DFT results

r2SCAN run on Ruddlesden-Popper strontium orthotitanate (I4/mmm, No. 139), applied [110]–[001] shear of +2.4% finished: strain energy per atom = 1.782 meV per atom, shearing stress = 1.750 GPa
MACE-MPA-0 (machine-learned potential) run on Ti-Cr compound TiCr₂ (Fd3̄m, No. 227), biaxially strained by +1.5% in the (001) plane finished: strain energy per atom = 2.377 meV per atom, mean biaxial stress (tension positive) = 1.900 GPa
PET-OMat-S (machine-learned potential) run on La₄PAsSb₂ (P2/m, No. 10), [001] axis strained uniaxially by +0.5% finished: strain energy per atom = 0.174 meV per atom, applied uniaxial stress (σ > 0 for tension) = 0.343 GPa
rev-vdW-DF2 run on indium aluminum sulfide (InAlS₃) (R3m, No. 160), +2.25% (0001) biaxial strain, out-of-plane dimension fixed finished: strain energy per atom = 9.385 meV per atom, mean biaxial stress (tension positive) = 3.023 GPa
PET-OMAD-S (machine-learned potential) run on calcium mercury oxide (CaHgO₂) (R3̄m, No. 166), [112̄0] axis strained uniaxially by +3% finished: strain energy per atom = 3.566 meV per atom, applied uniaxial stress (σ > 0 for tension) = 2.187 GPa
rVV10 run on β-gallium(II) sulfide (P6₃/mmc, No. 194), applied [11̄00]–[0001] shear of +2.4% finished: strain energy per atom = 0.429 meV per atom, shearing stress = 0.256 GPa
r2SCAN run on Ta₂Li₂SeS₃ (P3m1, No. 156), [11̄00] axis strained uniaxially by +0.75% finished: strain energy per atom = 0.532 meV per atom, applied uniaxial stress (σ > 0 for tension) = 1.384 GPa
r2SCAN run on Zn₄CdSe₂Te₃ (R3m, No. 160), [11̄00] axis strained uniaxially by +2% finished: strain energy per atom = 2.102 meV per atom, applied uniaxial stress (σ > 0 for tension) = 1.230 GPa
PET-MAD-S 1.6 (machine-learned potential) run on NaHf2N3 (P-3m1), +1% biaxial strain in the (0001) plane finished: strain energy per atom = 3.640 meV per atom, mean biaxial stress (tension positive) = 4.654 GPa
PET-MAD-S 1.6 (machine-learned potential) run on D023 InPd₃, biaxially strained by -1% in the (100) plane finished: strain energy per atom = 1.790 meV per atom, mean biaxial stress (tension positive) = -1.835 GPa
PET-OMat-S (machine-learned potential) run on β-tellurium trioxide, +1.6% strain along the [0001] axis, no transverse cell relaxation finished: strain energy per atom = 2.212 meV per atom, applied uniaxial stress (σ > 0 for tension) = 3.622 GPa
GFN1-xTB (tight binding) run on InGa2N3 (Imm2), +2% biaxial strain in the (100) plane, other dimensions held finished: strain energy per atom = 7.453 meV per atom, mean biaxial stress (tension positive) = 4.030 GPa